NaAgHgSiSeTe3 (P1) was studied in PBEsol, where its density equals 5.830 g/cm^3, its mean nearest-neighbour (NN) spacing equals 2.541 Å, its lattice parameter along the a axis equals 5.940 Å, its unit-cell edge length b equals 6.110 Å, its c lattice constant equals 7.358 Å and its mean bond length at the Ag site for 4-fold coordination equals 2.752 Å.
orthorhombic Ba<sub>2</sub>TaNO<sub>3</sub> (Cmcm) was studied in HSE06, where its density equals 7.582 g/cm^3, its mean nearest-neighbour (NN) spacing equals 2.230 Å, its lattice parameter along the a axis equals 13.35 Å, its unit-cell edge length b equals 5.848 Å, its c lattice constant equals 5.810 Å and its mean Ba-site bond distance (CN = 8) equals 2.830 Å.
rhombohedral KScSe<sub>2</sub> (R-3m) was studied in r2SCAN, where its density equals 3.837 g/cm^3, its mean nearest-neighbour (NN) spacing equals 2.873 Å, its lattice parameter along the a axis equals 4.000 Å, its c lattice constant equals 22.68 Å and its mean K-site bond distance (CN = 6) equals 3.257 Å.
Within r2SCAN, half-Heusler TiIrAs ((001) in-plane biaxial strain of +0.5%) is found to have a density of 10.12 g/cm^3, a mean nearest-neighbour (NN) spacing of 2.561 Å, a smallest first-neighbour distance of arsenic of 2.561 Å, a largest As–ligand distance in the first coordination shell of 2.561 Å and a strain component in the direction normal to (001) of -0.583 %.
Within r2SCAN, monoclinic GaAl<sub>3</sub>InBAs<sub>6</sub> (Cm) is found to have a density of 4.541 g/cm^3, a mean nearest-neighbour (NN) spacing of 2.346 Å, a lattice parameter along the a axis of 20.68 Å, a unit-cell edge length b of 3.942 Å, a c lattice constant of 6.513 Å and a β angle of the conventional unit cell of 90.19 °.
Within r2SCAN, tetragonal ordered Cs<sub>0.5</sub>Rb<sub>0.5</sub>CaSb (P4mm) is found to have a density of 3.516 g/cm^3, a mean nearest-neighbour (NN) spacing of 3.405 Å, a lattice parameter along the a axis of 5.432 Å, a c lattice constant of 8.678 Å and a mean Sb-site bond distance (CN = 4) of 3.176 Å.
Lu2PtPd (Fm-3m) was studied in r2SCAN, where its density equals 13.59 g/cm^3, its mean nearest-neighbour (NN) spacing equals 2.957 Å, its lattice parameter along the a axis equals 6.828 Å and its mean Lu-site bond distance (CN = 8) equals 2.957 Å.
Within r2SCAN, tetragonal Ni<sub>2</sub>PdSi<sub>2</sub> (P4/mbm) is found to have a density of 7.817 g/cm^3, a mean nearest-neighbour (NN) spacing of 2.379 Å, a lattice parameter along the a axis of 6.540 Å, a c lattice constant of 2.781 Å and a mean Ni-site bond distance (CN = 13) of 2.606 Å.
Within r2SCAN, trigonal ordered In<sub>0.25</sub>Al<sub>0.75</sub>Sb<sub>0.25</sub>As<sub>0.75</sub> (P3m1) is found to have a density of 4.364 g/cm^3, a mean nearest-neighbour (NN) spacing of 2.501 Å, a lattice parameter along the a axis of 4.166 Å, a c lattice constant of 13.73 Å and a mean Sb-site bond distance (CN = 4) of 2.657 Å.
Within r2SCAN, AgBiS2 (P-4m2) is found to have a density of 5.651 g/cm^3, a mean nearest-neighbour (NN) spacing of 2.600 Å, a lattice parameter along the a axis of 4.446 Å, a c lattice constant of 5.664 Å and a mean Bi-site bond distance (CN = 4) of 2.714 Å. Experimentally, AgBiS2 (matildite, P-3m1) has a density of 6.99 g/cm³ (calculated from X-ray cell).
Within r2SCAN, trigonal PbGe<sub>6</sub>Si (P3m1) is found to have a density of 5.692 g/cm^3, a mean nearest-neighbour (NN) spacing of 2.484 Å, a lattice parameter along the a axis of 4.083 Å, a c lattice constant of 13.56 Å and a mean Pb-site bond distance (CN = 4) of 2.638 Å.
Sc3GaN4 (C2/m) was studied in r2SCAN, where its density equals 4.952 g/cm^3, its mean nearest-neighbour (NN) spacing equals 2.193 Å, its lattice parameter along the a axis equals 10.35 Å, its unit-cell edge length b equals 3.135 Å, its c lattice constant equals 5.457 Å and its β angle of the conventional unit cell equals 99.10 °.
Within r2SCAN, cubic MgSc<sub>2</sub>O<sub>4</sub> (Fd-3m) is found to have a density of 3.522 g/cm^3, a mean nearest-neighbour (NN) spacing of 2.052 Å, a lattice parameter along the a axis of 8.760 Å and a mean bond length at the Sc site for 6-fold coordination of 2.118 Å.
Ta3Ni (Pm-3n) was studied in r2SCAN, where its density equals 15.38 g/cm^3, its mean nearest-neighbour (NN) spacing equals 2.607 Å, its lattice parameter along the a axis equals 5.065 Å and its mean Ta-site bond distance (CN = 14) equals 2.943 Å.
Within r2SCAN, AlGa3O6 (Cm) is found to have a density of 5.341 g/cm^3, a mean nearest-neighbour (NN) spacing of 1.833 Å, a lattice parameter along the a axis of 12.20 Å, a unit-cell edge length b of 3.019 Å, a c lattice constant of 5.768 Å and a β angle of the conventional unit cell of 103.6 °.
Within r2SCAN, tetragonal WAgGa (P4/nmm) is found to have a density of 12.39 g/cm^3, a mean nearest-neighbour (NN) spacing of 2.717 Å, a lattice parameter along the a axis of 3.221 Å, a c lattice constant of 9.337 Å and a mean W-site bond distance (CN = 9) of 2.716 Å.